Computed values

formula  symmetry  theory  result
BaCo$_2$P$_2$O$_8$  P2$_1$/c  r2SCAN+U  P–O nearest-neighbor distance 1.53 Å; Co–O nearest-neighbor distance 1.97 Å; Ba–O nearest-neighbor distance 2.76 Å
LuGd$_7$O$_{12}$  I2$_1$2$_1$2$_1$  r2SCAN  Lu–O nearest-neighbor distance 2.22 Å; Gd–O nearest-neighbor distance 2.28 Å
Ag2CuTaTe4  P-42m  r2SCAN+rVV10  Cu–Te nearest-neighbor distance 2.56 Å; Ta–Te nearest-neighbor distance 2.68 Å; Ag–Te nearest-neighbor distance 2.75 Å
TlSe-type In$_{0.5}$Ga$_{0.5}$Se  -  r2SCAN+rVV10  Ga–Se nearest-neighbor distance 2.43 Å; d$_{NN}$(In–In) 3.15 Å
KHoC$_2$O$_6$  C2/c  r2SCAN  C–O nearest-neighbor distance 1.26 Å; Ho–O nearest-neighbor distance 2.26 Å; K–O nearest-neighbor distance 2.77 Å
monazite-type LaAsO$_4$  P2$_1$/c  r2SCAN  As–O nearest-neighbor distance 1.68 Å; La–O nearest-neighbor distance 2.49 Å
MgZrF6  Fm-3m  r2SCAN  Mg–F nearest-neighbor distance 1.98 Å; Zr–F nearest-neighbor distance 2.01 Å
Ba4AlSbO8  Cmmm  r2SCAN  Al–O nearest-neighbor distance 1.90 Å; Sb–O nearest-neighbor distance 2.00 Å; Ba–O nearest-neighbor distance 2.71 Å
α-TiNBr  Pmmn  r2SCAN+rVV10  Ti–N nearest-neighbor distance 2.00 Å; Ti–Br nearest-neighbor distance 2.60 Å
AgYBaTe$_2$S  Cmcm  r2SCAN+rVV10  Ag–S nearest-neighbor distance 2.57 Å; Ag–Te nearest-neighbor distance 2.77 Å; Y–S nearest-neighbor distance 2.87 Å; Ba–S nearest-neighbor distance 3.23 Å
SrDy2O4  Pnma  r2SCAN  Dy–O nearest-neighbor distance 2.21 Å; Sr–O nearest-neighbor distance 2.61 Å
CaRb$_2$H$_4$  I4/mmm  r2SCAN  Ca–H nearest-neighbor distance 2.24 Å; Rb–H nearest-neighbor distance 2.91 Å